First-principles data

hybrid DFT (HSE06) gives the (100) facet of triclinic Ag8 Cu1 [P-1] (9.4 Å thick) an electron work function of 4.04 eV.

DFT (r2SCAN) gives the (100) surface of SrPdNiAl5 [Imm2] (10.1 Å film) an electron work function of 3.99 eV.